{"compound": "conversion of surface-bound cyclo[C(C(CH)(CH3))CHCHC(CH3)CHCH] to cyclo[C(C(CH)(CH3))CHCHC(CH2)CHCH] by O adatoms, with OH* as co-product, on Ru(10-11)", "method": "rev-vdW-DF2", "C-H bond length in the transition state (breaking bond) [Å]": 1.44, "H-O bond length in the transition state (forming bond) [Å]": 1.31, "magnitude of the TS imaginary frequency with the slab atoms held fixed [cm-1]": 1485, "transition-state net Bader charge of the adsorbate [e]": -1.54, "zero-point energy correction to the forward activation energy [eV]": -0.22}
{"compound": "reaction Ir(CH2CHCHCH2)(Cp)* + O* → Ir(cyclo[CCHCHCHCH])(CH2CHCHCH2)* + OH* on Ir(211)", "method": "rev-vdW-DF2", "remark": "the barrier may be far too high, as the path may not begin at the reactant's lowest pose", "C-H bond length in the transition state (breaking bond) [Å]": 1.35, "H-O bond length in the transition state (forming bond) [Å]": 1.25, "magnitude of the TS imaginary frequency with the slab atoms held fixed [cm-1]": 1393, "transition-state net Bader charge of the adsorbate [e]": -0.56, "zero-point energy correction to the forward activation energy [eV]": -0.08}
{"compound": "decomposition of chemisorbed or physisorbed CH3C to surface-bound CH2C and H on Si/Ti-terminated Ti5Si3(0001)", "method": "rev-vdW-DF2", "remark": "the program warned about an electronic state; the barrier may be too low, as DFT didn't follow the whole path", "C-H bond length in the transition state (breaking bond) [Å]": 1.75, "magnitude of the TS imaginary frequency with the slab atoms held fixed [cm-1]": 678, "transition-state net Bader charge of the adsorbate [e]": -1.43, "zero-point energy correction to the forward activation energy [eV]": -0.16}
{"compound": "dissociation of adsorbed N(CH3)2 into CH3NCH2* and H* on Al-terminated RuAl(100)", "method": "rev-vdW-DF2", "C-H bond length in the transition state (breaking bond) [Å]": 1.85, "magnitude of the TS imaginary frequency with the slab atoms held fixed [cm-1]": 517, "transition-state net Bader charge of the adsorbate [e]": -0.97, "zero-point energy correction to the forward activation energy [eV]": -0.18}
{"compound": "the reaction CH2OH* → CHOH* + H* on Si-terminated tetragonal MoSi2(112)", "method": "rev-vdW-DF2", "remark": "the barrier may be too low, as DFT didn't follow the whole path", "C-H bond length in the transition state (breaking bond) [Å]": 1.76, "magnitude of the TS imaginary frequency with the slab atoms held fixed [cm-1]": 696, "transition-state net Bader charge of the adsorbate [e]": -0.96, "zero-point energy correction to the forward activation energy [eV]": -0.15}
{"compound": "CH3C(CH2)NC + O → CH3C(CH)NC + OH reaction with all species adsorbed on Ni(111)", "method": "rev-vdW-DF2", "C-H bond length in the transition state (breaking bond) [Å]": 1.42, "H-O bond length in the transition state (forming bond) [Å]": 1.29, "magnitude of the TS imaginary frequency with the slab atoms held fixed [cm-1]": 1452, "transition-state net Bader charge of the adsorbate [e]": -1.27, "zero-point energy correction to the forward activation energy [eV]": -0.15}
{"compound": "decomposition of surface-bound CH3CH2C to surface-bound CH3CHC and hydrogen adatom on Mo(110)", "method": "rev-vdW-DF2", "C-H bond length in the transition state (breaking bond) [Å]": 1.58, "magnitude of the TS imaginary frequency with the slab atoms held fixed [cm-1]": 905, "transition-state net Bader charge of the adsorbate [e]": -1.05, "zero-point energy correction to the forward activation energy [eV]": -0.15}
{"compound": "bond cleavage in CH3CH2CH3* yielding CH3CH2CH2* + H* on ε-TaN(10-11) terminated by N atoms", "method": "rev-vdW-DF2", "C-H bond length in the transition state (breaking bond) [Å]": 1.48, "magnitude of the TS imaginary frequency with the slab atoms held fixed [cm-1]": 1057, "transition-state net Bader charge of the adsorbate [e]": -0.38, "zero-point energy correction to the forward activation energy [eV]": -0.14}
{"compound": "decomposition of chemisorbed or physisorbed CH2CCHCCH to surface-bound CHCCHCCH and H on Al/Ir-terminated IrAl(110)", "method": "rev-vdW-DF2", "C-H bond length in the transition state (breaking bond) [Å]": 1.48, "magnitude of the TS imaginary frequency with the slab atoms held fixed [cm-1]": 815, "transition-state net Bader charge of the adsorbate [e]": -1.32, "zero-point energy correction to the forward activation energy [eV]": -0.15}
{"compound": "the reaction Rh(acac)3* → Rh(CH3C(O)CHC(CH2)O)(acac)2* + H* on Rh(111) precovered with 1.3 acac per nm²", "system": "1.57 nm² cell, acac: acetylacetonate", "method": "rev-vdW-DF2", "C-H bond length in the transition state (breaking bond) [Å]": 1.39, "magnitude of the TS imaginary frequency with the slab atoms held fixed [cm-1]": 662, "transition-state net Bader charge of the adsorbate [e]": -0.70, "zero-point energy correction to the forward activation energy [eV]": -0.14}
{"compound": "reaction chd* → cyclo[CH2CHCHCHCHCH]* + H* on Si-terminated Mo3Si(110)", "system": "chd: 1,3-cyclohexadiene", "method": "rev-vdW-DF2", "C-H bond length in the transition state (breaking bond) [Å]": 1.51, "magnitude of the TS imaginary frequency with the slab atoms held fixed [cm-1]": 824, "transition-state net Bader charge of the adsorbate [e]": -1.33, "zero-point energy correction to the forward activation energy [eV]": -0.16}
{"compound": "CH2CH(a) → C2H2(a) + H(a) step on the C49-TiSi2(021) slab terminated by Si (bulk cell with a < c < b)", "method": "rev-vdW-DF2", "C-H bond length in the transition state (breaking bond) [Å]": 1.62, "magnitude of the TS imaginary frequency with the slab atoms held fixed [cm-1]": 887, "transition-state net Bader charge of the adsorbate [e]": -1.88, "zero-point energy correction to the forward activation energy [eV]": -0.20}